Simulation summary

gaseous SiCl(OMe), name: chloro(methoxo)silicon | G0W0@ωB97X-D3(BJ)//ωB97X-D3(BJ) (remark: not checked against measurements) | binding energy of occupied level 8 (counted from the highest, with levels of like energy grouped): 23.3 eV | binding energy of occupied level 9 (counted from the highest, with levels of like energy grouped): 24.9 eV | binding energy of occupied level 10 (counted from the highest, with levels of like energy grouped): 31.8 eV
2H-WSe2 (P63/mmc), Nb on W's site next to O on Se's site, 2H polytype, at the measured lattice, charge -1, Cs symmetry, local vibrational mode: the 2nd highest of 5 | r2SCAN | harmonic wavenumber: 494 cm-1 | harmonic wavenumber (¹⁸O in place of ¹⁶O at the defect's O): 467 cm-1
gas-phase dissociation Se(NH2)(OtBu)⁻ → Se(OtBu)⁻ + NH2 | ωB97M-V//ωB97X-D3(BJ) (remark: not checked against measurements) | dissociation energy at 0 K: 1.01 eV
reaction HfH(cyclo[CCHCHCHCH])Cp(NH)Cl* → HfHCp(NH)Cl* + cyclo[CCHCHCHCH]* on Hf/N-terminated HfN(100) | harmonic transition-state theory on optB88-vdW//rev-vdW-DF2 (remark: the same calculation in rev-vdW-DF2 missed its lab check on barriers; the saddle has no imaginary mode on a rigid slab) | log10 of the forward rate constant in s⁻¹ (200 °C): -5.9 | log10 of the forward rate constant in s⁻¹ (300 °C): -2.6 | log10 of the forward rate constant in s⁻¹ (400 °C): -0.4 | log10 of the backward rate constant in s⁻¹ (300 °C, per site at unit coverages): 1.9